LAK run on BiSb3Te6, two-dimensional (2D) nanosheet finished: E_vac − E_VBM = 5.1 eV
MS2 run on CdPbO2 (cadmium lead oxide), two-dimensional (2D) nanosheet, in-plane ε_xx = ε_yy = -2% (remark: doubtful) finished: E_vac − E_VBM = 4.0 eV
HSE06 run on H2FeO2, two-dimensional (2D) nanosheet, in-plane ε_xx = ε_yy = -0.5% finished: E_vac − E_VBM = 2.5 eV
GGA-PBE run on tin diselenide, two-dimensional (2D) nanosheet finished: E_vac − E_VBM = 6.0 eV
LAK run on antimony(III) telluride, two-dimensional (2D) nanosheet finished: E_vac − E_VBM = 4.8 eV
GGA-PBE run on AlP, sheet finished: E_vac − E_VBM = 5.4 eV
PBE+U run on ordered W0.5Mo0.5Te2, two-dimensional (2D) nanosheet finished: E_vac − E_VBM = 4.8 eV
GGA-PBEsol run on ordered InSe0.5S0.5, two-dimensional (2D) nanosheet, in-plane ε_xx = ε_yy = +1.5% (remark: doubtful) finished: E_vac − E_VBM = 6.1 eV
GGA-PBEsol run on ZrSnN2Cl2, two-dimensional (2D) nanosheet, in-plane ε_xx = ε_yy = +2% finished: E_vac − E_VBM = 7.1 eV
LDA run on molybdenum ditelluride, two-dimensional (2D) nanosheet, in-plane ε_xx = ε_yy = +1% finished: E_vac − E_VBM = 5.2 eV
HSE06 run on ordered Bi2Se1.5Te1.5, two-dimensional (2D) nanosheet, with the lattice vectors of Bi4S3Te3 finished: E_vac − E_VBM = 6.0 eV
r²SCAN run on ZrSn3S8 (zirconium tin sulfide), two-dimensional (2D) nanosheet, in-plane ε_xx = ε_yy = +1.2% finished: E_vac − E_VBM = 7.0 eV